Computed values

formula & system & method & remark & mean ICOHP for F-Ge pairs where the added F binds to 1 Ge [eV] & average F–Ge ICOBI of added F atoms coordinated to 1 Ge \\
\hline
Ge(100) 2×1 with both atoms of every dimer bearing one H, and F in place of 4.7 H per nm² & 1.28 nm² cell & r²SCAN+rVV10 & from a provisional projection & -6.99 & 0.69 \\